With r2SCAN, we obtain for Ca2LaMg4Ge4 [Immm] a net magnetic moment of 0.00 μB/atom. Calculations on CsLaBe4N4 [P4/nbm] with r²SCAN+rVV10 yield a net magnetic moment of 0.00 μB/atom. With r²SCAN+rVV10, we obtain for BeInF3 [Pnma] a net magnetic moment of 0.00 μB/atom. With r2SCAN, we obtain for La3Rh4As4 [Pmmm] a net magnetic moment of 0.00 μB/atom. With r2SCAN, we obtain for Ir7Al [Fm-3m] a net magnetic moment of 0.00 μB/atom. Calculations on Dy3RuPt2Sn3 [P-62m] with r2SCAN (remark: 4f moments left out) yield a net magnetic moment of 0.00 μB/atom. Calculations on lanthanum niobate (LaNbO4) [I41/amd] with r2SCAN yield a net magnetic moment of 0.00 μB/atom. With r2SCAN, we obtain for Ra3ScRhO6 [C2/m] a net magnetic moment of 0.00 μB/atom. With r2SCAN, we obtain for strontium pyrotantalate (Sr2Ta2O7) [Imma] a net magnetic moment of 0.00 μB/atom. Calculations on EuSn2P2 [P-3m1] with r2SCAN (remark: the magnetic order is undecided) yield a net magnetic moment of 0.00 μB/atom. With r2SCAN, we obtain for HfCu4In [P63mc] a net magnetic moment of 0.00 μB/atom. With PBE, we obtain for La2Ru2Ag [I4/mmm] a net magnetic moment of 0.00 μB/atom.